Calculated properties

| crystal | space group | system | functional | remark | result |
|---|---|---|---|---|---|
| Au at the Σ17 (530)[001] symmetric tilt grain boundary in bcc Mo | - | one solute atom per 0.87 nm² | PBEsol | the same calculation in r2SCAN missed its lab check | min E_seg vs. substitutional solute in bulk Mo (E_seg < 0: segregation favored) -1.04 eV |
| WSi2 | I4/mmm | Ga migration by the vacancy mechanism, on Si's site, paired with a vacancy of Si | PBEsol on r2SCAN geometries | not checked against measurements; activation energies built on it missed their lab check | in-plane migration barrier, (001) plane 0.69 eV; upper bound on the 3D migration barrier 1.35 eV; energy of the highest solute–vacancy exchange transition state above the lowest-energy solute–vacancy pair 0.44 eV |
| near-interface V_S–F defect in an a-HfO2/ML WS2 stack | - | defect depth 1.5 Å from interface 1, host monolayer WS2 | r2SCAN+rVV10 | one site in one model; a metastable level in HSE06; includes a wider rearrangement of the stack; its depth differs with its charge; the same calculation in HSE06 missed its lab check | defect level (-1/-2) above the valence band edge of monolayer WS2 1.53 eV |
| anatase TiO2:In,Li (1 In replacing Ti, 1 interstitial Li, 16-formula-unit cell) | - | stress-free Pm cell, most stable ordering found, in the frame of the ideal anatase cell with a ≤ b | r2SCAN+rVV10 | not checked against measurements; functionals give different space groups | lattice parameter along the a axis 3.800 Å; b 3.815 Å; length of lattice vector c 9.573 Å; volume per formula unit 34.70 Å^3 |